Calculated properties

gas-phase elimination of an atomic hydrogen anion from CuHF⁻ to leave CuF was studied in ωB97M-V//ωB97X-D3(BJ) (remark: not checked against measurements), where its dissociation energy D_0 equals 4.09 eV.

Within r2SCAN+rVV10, the reaction GaH(g) → GaH* (adsorption of a growth species) on clean AlN(11-20) (1.07 nm² cell) is found to have a change in the cell's outward dipole (with the molecule adsorbed, from the slab before adsorption) of 0.04 e Å.

the gas-phase dissociative ionization e⁻ + SiMeCl2 → SiCl2⁺ + CH3 + 2 e⁻ was studied in PBE0-D3(BJ)//ωB97X-D3(BJ) (remark: not checked against measurements), where its E$_{th}$ (thermochemical, 0 K) equals 11.62 eV.

Within r2SCAN+rVV10, an O atom (bonded to O, and to Ga of the surface) of intact adsorbed O3 on amorphous InGaZnO4 with 6.9 OH per nm² (coverage 0.86 per nm²) (remark: one small patch, and a learned potential made the glass; the surface is metastable, as it has a lower form; a bond of the surface opens) is found to have an O–O bond length of 1.44 Å, a bond length between adsorbate O and surface Ga of 1.86 Å and a height h above the top non-H atom of the adsorbate-free slab of 0.6 Å.

N$_2$* → 2 N* on Ru(0001) was studied in rev-vdW-DF2 (remark: not checked against measurements), where its reaction energy at infinite separation of the adsorbed species equals -1.69 eV.

Within r2SCAN+rVV10, polar orthorhombic (Pca21) ZrO2 ((111) film at 0% biaxial strain, uniform polarization reversal with oxygen crossing the cation planes, through Pbcm) is found to have an average relative displacement of anions and cations on polarization reversal of 0.694 Å and an effective charge of an anion over its travel of -2.02 e.

Within B2GP-PLYP-D3(BJ)//ωB97X-D3(BJ), the gas-phase dissociative electron attachment e⁻ + GeH(OH)3 → GeH(OH)2⁻ + OH (remark: not checked against measurements) is found to have an E$_{th}$ (thermochemical, 0 K) of 2.64 eV.

the ionizing electron–SnF$_3$(NH$_2$) collision producing SnF$_3$ + NH$_2$⁺ + 2e in the gas phase was studied in ωB97M-V//ωB97X-D3(BJ) (remark: not checked against measurements), where its E$_{th}$ (thermochemical, 0 K) equals 14.21 eV.

Within HSE, substitutional Sn on an Zn site with added H near the amorphous Al$_2$O$_3$/amorphous InGaZn$_4$O$_7$ interface (a-InGaZn$_4$O$_7$ side of interface 1, d = 0.3 Å) (remark: one site in one model; this method missed its lab check) is found to have an isotropic part of the 119Sn hyperfine tensor at the atom with the largest spin, charge state +2 of -16465.7 MHz.

the aqueous-phase reaction of HF$_2$⁻ with Si(OH)$_3$-SiH$_3$ (Si cluster model) that breaks the Si-Si bond (no further explicit waters, etchant at 1 mol/L, associative path) was studied in ωB97M-V/C-PCM//B3LYP-D4 (remark: this method missed its lab check; the change with temperature is unreliable; B3LYP-D4 and ωB97M-V disagree, so the saddle may be misplaced; with so few waters the separated reactants lie too high, so the etchant seems too reactive), where its log10 of the pseudo-first-order Eyring rate constant per bond in s⁻¹ at 80 °C and 1 mol/L etchant equals 7.2.

Within scalar-relativistic ωB97M-V, an isolated pair of neutral Li and B atoms (lowest electronic state found, relative to the separate atoms) (remark: not checked against measurements) is found to have a pair potential V(r) at r = 0.25 Å of 306.2 eV, a pair potential V(r) at r = 0.3 Å of 211.5 eV, a pair potential V(r) at r = 0.35 Å of 149.5 eV, a pair potential V(r) at r = 0.4 Å of 107.8 eV, a pair potential V(r) at r = 0.45 Å of 79.22 eV and a pair potential V(r) at r = 0.5 Å of 59.39 eV.

Bis(ethylcyclopentadienyl)ruthenium adsorbed on a full inhibitor layer of CF3COOH (bound by CF3COOH + OH* → C2O2F3* + H2O; 3.4 per nm²) on amorphous SiO$_2$ with 4.1×10¹⁴ OH/cm² (1.45 nm² periodic slab, gas held at 10 Pa) was studied in transition-state theory on rev-vdW-DF2//r2SCAN+rVV10 (remark: not checked against measurements; crowded by its periodic images; one patch of a glass that a learned potential made; the slab has a lower form; with estimated vibrations), where its lg θ$_{eq}$ for molecular adsorption at 250 °C, with no reactions considered equals -9.2.

Co at the Σ9 (111)/(-1-15)[1-10] asymmetric tilt grain boundary in fcc Cu (solute in place of Cu, solute density per area 1.0 nm⁻²) was studied in PBEsol + Landauer transport (remark: the same calculation in r2SCAN missed its lab check on pure metals' clean boundaries; a lower structure may exist; the solute hardly binds there; the solute's site lies off the boundary plane; what a magnetic solute adds depends strongly on the functional; may not be converged), where its specific resistance, ↑ spin channel only equals 0.315 fΩ m² and its spin-resolved specific resistance (spin down) equals 0.678 fΩ m².

an isolated neutral Sc–W atom pair (state: lowest found, energy reference: free atoms) was studied in scalar-relativistic PBE0 (remark: not checked against measurements), where its pair potential V(r) at r = 0.7 Å equals 631.9 eV, its pair potential V(r) at r = 0.8 Å equals 368.5 eV and its pair potential V(r) at r = 0.9 Å equals 219.7 eV.

Within r2SCAN ΔSCF on r2SCAN+rVV10 geometries, a Cl atom (bonded to 3 Rh of the surface) of reacted NbCl5 (split into Cl4Nb (on Rh) and Cl (on Rh)) on clean Rh(111) (θ = 1.01 nm⁻²) (remark: its lab check passed, but had no case like this; other products may be lower) is found to have a Cl 2p3/2 BE (vs. E$_F$, one-point calibration to experiment) of 198.58 eV.

The reaction NiBr2* → Ni vacancy + NiBr2(g) at a top Ni atom (originally bonded to 5 Cl) on NiCl$_2$ (10-14) (surface area of 1.44 nm² per cell) was studied in RPBE//r2SCAN+rVV10 (remark: not checked against measurements), where its ΔE$_{des}$ of the etch product equals 1.24 eV.